First-principles data

GeO₂ (germanium(IV) oxide) (Pnma)
functional: HSE06 hybrid DFT
calculated band gap: 4.48 eV
experiment: GeO2 (rutile, P42/mnm): band gap = 4.68 eV

Pd4Sn (I4/m), (231) surface
functional: r2SCAN meta-GGA
surface energy: 1.45 J/m2

B1 C1 P1 Si1 (Pmm2)
functional: TASK
calculated band gap: 0.64 eV

Cs1 Cu3 S2 (P-3m1)
functional: r²SCAN+rVV10
bulk modulus: 21 GPa